{"compound": "cubic Sc2O3", "space_group": "Ia-3", "system": "N–Zr defect pair (N_O–Zr_Sc), defect charge 0, C1 point symmetry", "method": "PBEsol at r2SCAN's lattice", "N-Zr bond distance at the defect site [Å]": 2.028}